We ran ωB97M-V/SMD//B3LYP-D4 on the first transition state for Si-N bond breaking in silicon nitride wet etching (cluster model Si(NH2)(OH)2-NH2, aqueous, H2O attack assisted by NH3) (3 further explicit waters, etchant at 1 mol/L, associative path; at this point: Si-O forms and H transfer) and found that its WBI of the Si–N bond to the leaving group is 0.47, its central Si atomic charge (IAO) is 1.79 e, its intrinsic atomic orbital (IAO) charge of the departing nitrogen is -0.77 e and its Wiberg index of the developing Si···O bond is 0.21.